Simulation summary

According to r²SCAN, BiInSeS2 in #11 has an enthalpy of formation of -0.56 eV atom⁻¹. At the r2SCAN+rVV10 level, AuSbTe in #12 shows an enthalpy of formation of -0.01 eV atom⁻¹. According to r²SCAN, Li2HgSiO4 in #121 has an enthalpy of formation of -2.13 eV atom⁻¹. According to r²SCAN, LiTa5Ru6 in Immm has an enthalpy of formation of -0.42 eV atom⁻¹. According to r²SCAN, NiZn3 in I4/mmm has an enthalpy of formation of -0.17 eV atom⁻¹. At the r2SCAN+rVV10 level, Hf5N2 in #15 shows an enthalpy of formation of -1.21 eV atom⁻¹. According to r²SCAN, Mo3Pd13 in #38 has an enthalpy of formation of -0.05 eV atom⁻¹. According to r2SCAN+rVV10, CsErZnTe3 in #63 has an enthalpy of formation of -1.29 eV atom⁻¹.